DFT-PBEsol gives HfZrGeTiO8 (I-4) (on the lattice of HfZrGeSiO8) an average distance from each atom to its closest neighbor of 1.845 Å and a mean Ti-site bond distance (CN = 4) of 1.829 Å.

PBE+D3(BJ) predicts that VWSSe3 (P3m1) (lattice parameters set to TaWSSe3 values) has an average distance from each atom to its closest neighbor of 2.483 Å and a mean V-site bond distance (CN = 6) of 2.491 Å.

DFT-PBE gives monoclinic titanium(II) oxide (ε_biax = -3% in the (001) plane, all other strains zero) an average distance from each atom to its closest neighbor of 2.007 Å, a shortest O nearest-neighbour distance of 1.990 Å and a maximum distance from O to its first-shell neighbors of 2.142 Å.

DFT-PBE gives Fe3AlB (Pm-3m) (lattice parameters set to Ti3AlB values) an average distance from each atom to its closest neighbor of 2.312 Å and a mean Fe-site bond distance (CN = 2) of 2.135 Å.

DFT-PBEsol gives NaScHf2O6 (Pmm2) (lattice parameters set to NaLuHf2O6 values) an average distance from each atom to its closest neighbor of 2.060 Å and a mean Sc-site bond distance (CN = 4) of 2.091 Å.

DFT-PBEsol gives PtIrSi2 (Pmn21) (+2% biaxial strain in the (001) plane, other dimensions held) an average distance from each atom to its closest neighbor of 2.420 Å, a shortest Pt nearest-neighbour distance of 2.419 Å and a maximum distance from Pt to its first-shell neighbors of 3.014 Å.

DFT-r2SCAN predicts that a sheet of Mo2SSe3 (-1.6% biaxial strain in its plane) has an average distance from each atom to its closest neighbor of 2.457 Å, a thickness d from the bottommost to the topmost atom of 3.400 Å, a shortest Se nearest-neighbour distance of 2.515 Å and a maximum distance from Se to its first-shell neighbors of 2.529 Å.

DFT-PBE gives YBaCuFeO5 (P4mm) (-1.5% biaxial strain in the (001) plane, other dimensions held) an average distance from each atom to its closest neighbor of 2.061 Å, a shortest Ba nearest-neighbour distance of 2.749 Å and a maximum distance from Ba to its first-shell neighbors of 2.934 Å.